## lithium nickel oxide (LiNiO<sub>2</sub>) in P2<sub>1</sub>/c
r2SCAN+U results
net magnetic moment: 0.2 μB/atom

## Hg4SiO4 in I41/a
DFT (r2SCAN) results
hole mass in the heaviest direction: 1.45 mₑ
holes' distance to the next band at their edge: 0.26 eV
electrons' least distance to the next band, among the states near their edge: 0.97 eV
holes' least distance to the next band, among the states near their edge: 0.00 eV
distance from the electrons' edge to the other spin's: 0.00 eV
distance from the holes' edge to the other spin's: 0.00 eV

## Zr<sub>7</sub>Zn in P-6m2
DFT (PBEsol) results
resistivity at 300 K of a square wire 8 nm wide: 149.4 μΩ cm

## Ba<sub>2</sub>BiSb<sub>2</sub> in Immm, wavelength: 1550, thickness: 10
PBEsol, for the best-conducting or the mean polarisation results
remark: above a zero of ε1 at 0.99 eV that is too damped to count
energy of the lowest plasmon for the best-conducting or the mean polarisation: 10.11 eV

## Mg<sub>2</sub>PdIn<sub>2</sub> in P4/mmm
DFT (r2SCAN) results
volume: 20 Å³/atom

## ordered Rb<sub>0.5</sub>K<sub>0.5</sub>Te in P-62m
r2SCAN+rVV10 results
density: 3.55 g/cm³
energy above competing phases: 28 meV/atom
cohesive energy: 2.69 eV/atom

## LiTa<sub>2</sub>S<sub>4</sub> in P-3m1
r2SCAN+rVV10 results
density: 6.87 g/cm³
cohesive energy: 5.74 eV/atom
states at Fermi level: 0.335 per eV per atom

## AgNbSiO<sub>5</sub> in Cc
at 0 K, r2SCAN results
largest clamped Pockels coefficient r: 17.82 pm/V
clamped n³r in the best direction: 162.7 pm/V
largest clamped n³r over the permittivity along the field: 8.78 pm/V